Task: estimate the DFT-PBEsol result for BaMg2Ge2 (I4/mmm) (r2SCAN structure).
Answer: ρλ along the a axis at constant λ 43.4 ×10⁻¹⁶ Ω m², ρλ along the c axis at constant λ 32.3 ×10⁻¹⁶ Ω m² and ρ×λ figure of merit (constant mean free path, from the isotropic average of the conductivity tensor) 38.9 ×10⁻¹⁶ Ω m²

Task: estimate the DFT-HSE06 result for L10 VRh (r2SCAN structure) (remark: the lattice has imaginary phonons at 295 K in one or more functionals).
Answer: ρλ along the a axis at constant λ 5.11 ×10⁻¹⁶ Ω m², ρλ along the c axis at constant λ 5.84 ×10⁻¹⁶ Ω m² and ρ×λ figure of merit (constant mean free path, from the isotropic average of the conductivity tensor) 5.33 ×10⁻¹⁶ Ω m²

Q: What does DFT-HSE06 give for ZrMo2 Laves phase (remark: not checked against measurements)?
A: The resistivity–mean free path product, constant-λ approximation is 12.9 ×10⁻¹⁶ Ω m².

Task: estimate the DFT-r2SCAN result for C15 Al2La (r2SCAN structure).
Answer: resistivity–mean free path product, constant-λ approximation 16.5 ×10⁻¹⁶ Ω m²